Computed values

SCAN predicts that V2CoNiSi2 in R3m has a net magnetic moment of 0.17 μB/atom. PBE predicts that FeSbS2Te2 in P-6m2 has a net magnetic moment of 0.27 μB/atom.